ordered Zr0.5Ti2.5C2 [P3m1]; r2SCAN+D3(BJ)-ATM; DOS within ~0.2 eV of EF: 0.294 states/eV per atom
MnPtNiSn [F-43m], under 4 GPa pressure; DFT (LDA); DOS within ~0.2 eV of EF: 0.626 states/eV per atom; mean Fermi speed: 4.717 10⁵ m/s; spin polarization P close to the Fermi level: -28.89 %; maximum local spin moment: 3.419 μB
Nb5VCoAu [Pmm2]; OFR2; DOS within ~0.2 eV of EF: 1.241 states/eV per atom
V5Nb3 [P4/mmm]; OFR2; DOS within ~0.2 eV of EF: 1.596 states/eV per atom
CuAuSn [I4/mmm], uniaxial strain ∥ [100]: +3.6%; MS1; DOS within ~0.2 eV of EF: 0.302 states/eV per atom
TiAgF6 [Fm-3m]; DFT-PBEsol; DOS within ~0.2 eV of EF: 0.655 states/eV per atom
VNbFe4 [F-43m]; rMS-RPBEl (remark: doubtful); DOS within ~0.2 eV of EF: 0.995 states/eV per atom; spin polarization P close to the Fermi level: -16.71 %; maximum local spin moment: 1.815 μB
AlTa2Nb4 [C2/m]; DFT-PBEsol; DOS within ~0.2 eV of EF: 1.034 states/eV per atom
SrPtPb [P6_3/mmc]; WC; DOS within ~0.2 eV of EF: 0.494 states/eV per atom
Sc4RhCo2Ag [R-3m]; DFT-HSE06 (remark: doubtful: a missing or small moment may come from starting with too little spin, or none); DOS within ~0.2 eV of EF: 0.506 states/eV per atom
SrMgAg2In2 [P-3m1], biaxially strained by -0.5% in the (0001) plane; DFT-r2SCAN; DOS within ~0.2 eV of EF: 0.393 states/eV per atom; half-trace of the in-plane stress tensor (compression negative): -0.710 GPa
IrS2 [P4_2/mnm]; DFT-r2SCAN; DOS within ~0.2 eV of EF: 0.843 states/eV per atom
La2CrCu3P4 [P-4m2]; rMGGAC (remark: doubtful); DOS within ~0.2 eV of EF: 0.632 states/eV per atom
ordered Hf0.5Zr0.5Sb0.5P0.5 [P-6m2]; rSCAN; DOS within ~0.2 eV of EF: 0.228 states/eV per atom
Hf2Si [I4/mcm], +1.5% uniaxial strain along [100]; DFT-HSE06; DOS within ~0.2 eV of EF: 0.245 states/eV per atom
TiIr7 [Fm-3m]; WC; DOS within ~0.2 eV of EF: 0.752 states/eV per atom